- chalcopyrite GaAlN2: SCAN (remark: doubtful: it includes the strain energy of another functional's geometry) energy relative to the P-4m2 phase -3.39 meV per atom
- CuPt-ordered InGaP2: r²SCAN energy relative to the P-4m2 phase 12.69 meV per atom
- chalcopyrite GaAlP2: r²SCAN energy relative to the P-4m2 phase -0.61 meV per atom
- Cd2SSe [I-42d]: PET-MAD-S 1.6 (machine-learned potential) energy relative to the P-4m2 phase -3.12 meV per atom
- HfZrO4 [Cmmm, orthorhombic]: rSCAN (remark: doubtful: it includes the strain energy of another functional's geometry) energy relative to the P-4m2 phase 12.80 meV per atom
- MgHgS2 [Pmc21, orthorhombic]: WC (remark: doubtful: it includes the strain energy of another functional's geometry) energy relative to the P-4m2 phase -0.87 meV per atom
- AgAlSe2 [P42/m, tetragonal]: GGA-PBEsol energy relative to the P-4m2 phase 36.99 meV per atom
- InAlSb2 [I-42d, tetragonal]: GGA-PBEsol energy relative to the P-4m2 phase -9.99 meV per atom
- BeZnTe2 [Pmn21]: PBE0 (remark: doubtful: it includes the strain energy of another functional's geometry) energy relative to the P-4m2 phase -6.87 meV per atom
- BeZnS2 [Pmn21]: WC (remark: doubtful: it includes the strain energy of another functional's geometry) energy relative to the P-4m2 phase -7.07 meV per atom
- CuPt-ordered GaAlAs2 [R3m, rhombohedral]: DFT-LDA (remark: doubtful: it includes the strain energy of another functional's geometry) energy relative to the P-4m2 phase -1.33 meV per atom